Compound; Case; Theory; Remark; E_th (thermochemical, 0 K) [eV]
gas-phase dissociative ionization e⁻ + Ru(allyl)Cl(CO)2 → Ru(allyl)(CO)2 + Cl⁺ + 2 e⁻; -; r2SCAN-D4//ωB97X-D3(BJ); not checked against measurements; 16.23
electron-induced dipolar dissociation of gaseous AlH3(AsH3) into H⁻ and AlH2(AsH3)⁺; -; r2SCAN-D4//ωB97X-D3(BJ); not checked against measurements; 8.85
the gas-phase ion-pair formation e⁻ + C2F5 → C2F4⁺ + F⁻ + e⁻; parent molecule: pentafluoroethyl radical; PBE0-D3(BJ)//ωB97X-D3(BJ); not checked against measurements; 9.63
gas-phase ion-pair formation e⁻ + tfac → CH3C(O)CHCCF3⁺ (as loosely held pieces) + O⁻ + e⁻; parent molecule: the neutral radical of the trifluoroacetylacetonato ligand; ωB97M-V//ωB97X-D3(BJ); not checked against measurements; 11.54
gas-phase DI channel e⁻ + RhH(PF3)3 → 2e⁻ + Rh(PF3)3⁺ + H; -; B2GP-PLYP-D3(BJ)//ωB97X-D3(BJ); not checked against measurements; 10.56
reaction CoOI(g) + e⁻ → CoI(g) + O⁻(g); -; PBE0-D3(BJ)//ωB97X-D3(BJ); not checked against measurements; 2.68
electron-induced dipolar dissociation of gaseous HOCO into O⁻ and C(OH)⁺; parent molecule: hydroxyformyl radical; PBE0-D3(BJ)//ωB97X-D3(BJ); not checked against measurements; 13.49
gas-phase ion-pair formation e⁻ + Ta(NtBu)Br → Ta(NtBu)⁺ + Br⁻ + e⁻; -; B2GP-PLYP-D3(BJ)//ωB97X-D3(BJ); "not checked against measurements; a ground state's spin is unsure"; 7.46
gas-phase ion-pair production with cation rearrangement (e⁻ + PH2(CF3) → PH(CF3)⁺ + H⁻ + e⁻); -; B2GP-PLYP-D3(BJ)//ωB97X-D3(BJ); not checked against measurements; 11.24
gas-phase ion-pair formation e⁻ + c-C3F6O → C3F5O⁺ (SMILES FC(F)(F)[C]1OC1(F)F) (rearranged) + F⁻ + e⁻; parent molecule: hexafluoropropylene oxide; PBE0-D3(BJ)//ωB97X-D3(BJ); not checked against measurements; 10.26
the gas-phase dissociative ionization e⁻ + SnF3Cl → SnF3 + Cl⁺ + 2 e⁻; -; B2GP-PLYP-D3(BJ)//ωB97X-D3(BJ); not checked against measurements; 16.40
SnF3⁻ + F dissociation channel of electron attachment to an isolated SnF4 molecule; -; ωB97M-V//ωB97X-D3(BJ); not checked against measurements; 0.37
the gas-phase dissociative electron attachment e⁻ + PtBr(CO)2 → PtBr(CO)⁻ + CO; -; ωB97M-V//ωB97X-D3(BJ); not checked against measurements; -2.50
gas-phase dissociative ionization e⁻ + SiH2(SiMe3) → SiH(SiMe3)⁺ + H + 2 e⁻; -; B2GP-PLYP-D3(BJ)//ωB97X-D3(BJ); not checked against measurements; 10.50
the gas-phase dissociative electron attachment e⁻ + Ti(C5Me5)(OMe) → Ti(OMe) + C5Me5⁻; -; r2SCAN-D4//ωB97X-D3(BJ); "not checked against measurements; a ground state's spin is unsure"; 3.02
process e⁻ + Rh(C2H4)2 → Rh(C2H4)⁻ + C2H4 (DEA, gas phase); -; CCSD(T)//ωB97X-D3(BJ); not checked against measurements; 0.90
gas-phase dissociative electron attachment e⁻ + SiMe3(NHMe) → SiMe3 + NHMe⁻; -; CCSD(T)//ωB97X-D3(BJ); not checked against measurements; 3.94
gas-phase dissociative ionization e⁻ + Hdmap → CH2NMe2 + CH3CHOH⁺ + 2 e⁻; parent molecule: 1-dimethylamino-2-propanol; B2GP-PLYP-D3(BJ)//ωB97X-D3(BJ); this method's mean absolute error is over its lab check's limit; 9.94
gas-phase DI channel e⁻ + SbBr2(NH2) → 2e⁻ + SbBr(NH2)⁺ + Br; -; PBE0-D3(BJ)//ωB97X-D3(BJ); not checked against measurements; 10.16
gas-phase dissociative electron attachment e⁻ + MoCpH → MoCp⁻ + H; -; r2SCAN-D4//ωB97X-D3(BJ); "not checked against measurements; a ground state's spin is unsure"; 1.92
gas-phase dissociative ionization e⁻ + SiEtCl → SiCl + C2H5⁺ + 2 e⁻; -; ωB97M-V//ωB97X-D3(BJ); not checked against measurements; 11.01
the gas-phase dissociative electron attachment e⁻ + Al(O2CH)2 → Al(O2CH) + O2CH⁻; -; B2GP-PLYP-D3(BJ)//ωB97X-D3(BJ); not checked against measurements; 0.42
gas-phase DI channel e⁻ + CoF2(OH) → 2e⁻ + CoF(OH)⁺ + F; -; CCSD(T)//ωB97X-D3(BJ); not checked against measurements; 13.38
Sn⁺ + F⁻ ion-pair channel in gas-phase electron–SnF collisions; -; B2GP-PLYP-D3(BJ)//ωB97X-D3(BJ); not checked against measurements; 8.61
the gas-phase dissociative electron attachment e⁻ + Mo(CNMe) → Mo⁻ + CNMe; CNMe: methyl isocyanide; ωB97M-V//ωB97X-D3(BJ); "not checked against measurements; a ground state's spin is unsure"; -0.14
the gas-phase dissociative electron attachment e⁻ + SiCl3(SH) → SiCl3⁻ + SH; -; r2SCAN-D4//ωB97X-D3(BJ); not checked against measurements; 0.93
InH⁻ + F dissociation channel of electron attachment to an isolated InHF molecule; -; PBE0-D3(BJ)//ωB97X-D3(BJ); not checked against measurements; 3.19
electron-induced ion-pair dissociation of gaseous RuI2(CO) into CO⁺ and RuI2⁻; -; CCSD(T)//ωB97X-D3(BJ); not checked against measurements; 12.53
GaI2⁻ + H dissociation channel of electron attachment to an isolated GaHI2 molecule; -; ωB97M-V//ωB97X-D3(BJ); not checked against measurements; -0.18
the gas-phase dissociative electron attachment e⁻ + Mo(N2) → Mo⁻ + N2; -; B2GP-PLYP-D3(BJ)//ωB97X-D3(BJ); not checked against measurements; -0.55
process e⁻ + GeCl(NH2)2 → GeCl(NH2)⁻ + NH2 (DEA, gas phase); -; ωB97M-V//ωB97X-D3(BJ); not checked against measurements; 0.88
the gas-phase dissociative electron attachment e⁻ + IrCl3(OH) → IrCl2(OH)⁻ + Cl; -; PBE0-D3(BJ)//ωB97X-D3(BJ); not checked against measurements; -0.32